Calculated properties

According to PET-OMat-S (machine-learned potential), Ca2CoO3 (P-3m1) has a lowest ω_opt(Γ) (< 0 if imaginary) of 132.2 1/cm.

At the SCAN+rVV10 level, Ni₂ScZr (Cmmm) shows an average DOS within approximately ±0.4 eV of the Fermi level of 0.815 states/eV per atom.

At the DFT (LDA) level, O₂Rb₂Zn (I4/mmm) shows a harmonic average of the effective mass of holes over crystal directions of 1.719 m₀, a Hill shear modulus of 7.86 GPa, a Young's modulus (Voigt–Reuss–Hill average) of 22.15 GPa, an elastic stiffness coefficient c11 of 47.93 GPa and an elastic stiffness coefficient c12 of 29.30 GPa.

At the DFT-HSE06 level, LaO₄Ta (C2/m) shows a theoretical VBM–CBM gap of 5.19 eV.

According to DFT-r2SCAN, Cu2HgBrCl2I (P1) has a harmonic average of the effective mass of holes over crystal directions of 1.236 m₀, a maximum zone-centre phonon frequency ω_max of the modelled cell of 239.3 1/cm and an excess enthalpy over a mechanical mixture of P1 Cu₂HgBr₃I and P1 Cu₂HgCl₃I of -1.067 meV atom⁻¹.

According to HISS, Mg₅Sr (P6/mmm) has a volume of 28.2 Å3/atom.

According to LAK, Hf₂Nb₅S₁₂V (P1) has a theoretical VBM–CBM gap of 0.83 eV.

According to DFT-PBEsol, NiO₆SrTe (P312) has a theoretical lowest direct bandgap of 1.200 eV.